First-principles data

At the PBEsol+DMFT level, a two-dimensional crystal of MnAlTe₄ (P2/m, No. 10) (2-layer-thick film) shows a largest persistent d-electron local moment in the paramagnet of 3.228 Bohr magnetons and a max. instantaneous d moment of 3.436 Bohr magnetons.
At the PBEsol+DMFT level, ZrTaCo₄ (F4̄3m, No. 216) shows a largest persistent d-electron local moment in the paramagnet of 0.270 Bohr magnetons and a max. instantaneous d moment of 1.497 Bohr magnetons.
At the PBEsol+DMFT level, a V_Sb× center in Hf₅Co₂Sb (Fmmm, No. 69) (32-atom simulation cell) shows a largest persistent d-electron local moment in the paramagnet of 0.107 Bohr magnetons and a max. instantaneous d moment of 1.460 Bohr magnetons.
According to PBEsol+DMFT, FeCo₂Pt (P4/mmm, No. 123) has a largest persistent d-electron local moment in the paramagnet of 2.472 Bohr magnetons and a max. instantaneous d moment of 2.745 Bohr magnetons.